Simulation summary

Ge7Si (C2/m), neutral Si-on-Ge antisite (site 5 of 5), 32-atom cell, Ge-rich / PBEsol / formation energy: -0.05 eV
BiSbSe3 (R3m), 2D sheet, 2-layer-thick film / r2SCAN+D3(BJ) (remark: doubtful) / ionization potential: 5.59 eV